DFT results

SiAl7 [P4/mmm, #123]
functional: optB86b-vdW
density of states within about 0.2 eV of the Fermi level: 0.374 states/eV per atom